First-principles data

## (001)-oriented Sn5Ga19SbO40 surface (No. 8)
r2SCAN results
surface energy γ: 1.25 J m⁻²

## (001)-oriented Zr32BC24N7 surface (No. 123)
PET-MAD, on structures that it relaxed and DFT didn't results
remark: on the Zr4BN3 side of (001), next to B and Zr
activation energy for dissociative chemisorption of N2(g) (ML potential energies and geometries): 0.32 eV
energy barrier for N2(ads) dissociation from a machine learning force field (MLFF), with structures optimised by the same model: 0.43 eV
machine-learned force field (MLFF) energy of side-by-side N2 dissociation products at MLFF-optimized geometries: -2.61 eV